Computed values

| Crystal | Space group | Case | Functional | Remark | top zone-centre optical mode [1/cm] |
|---|---|---|---|---|---|
| PdCu4Sn | F-43m | - | r²SCAN | without LO-TO splitting | 333 |
| InGaAlN3 | P3m1, #156 | external pressure of 2.5 GPa | r²SCAN | without LO-TO splitting | 777 |
| InGaPSb | P21/m, #11 | - | PBEsol | without LO-TO splitting | 313 |
| LaAgOSe | P4/nmm | -1% uniaxial strain along [001] | r²SCAN | without LO-TO splitting | 435 |
| Sn2ZnN | C2/m, #12 | - | PET-MAD-S 1.6 (machine-learned potential) | without LO-TO splitting | 175 |
| Mn2Fe2Ni | I4mm, #107 | under uniaxial strain of +1% in the [001] direction | PBEsol | doubtful; without LO-TO splitting | 308 |
| MgCd7SSe7 | P3m1, #156 | - | PET-OMAD-S (machine-learned potential) | without LO-TO splitting | 294 |
| K2NaGaI4 | P2/m | - | r²SCAN | without LO-TO splitting | 138 |
| Zr2Se | P63/mmc, #194 | - | optB88-vdW | without LO-TO splitting | 242 |
| Pb2Ti3O8 | C2/m, #12 | biaxial ε∥ = +1.5%, (010) plane | PBEsol | without LO-TO splitting | 657 |
| Mg2TaN3 | C2/m, #12 | - | PBEsol | without LO-TO splitting | 713 |
| MgCd3Se3Te | P3m1 | - | PBEsol | without LO-TO splitting | 279 |